DFT results

PBE run on InOCl, sheet, -1.2% biaxial strain in its plane finished: theoretical smallest direct gap = 2.805 eV
PBEsol run on HfTiSi2O8 [I-4m2] finished: theoretical smallest direct gap = 2.636 eV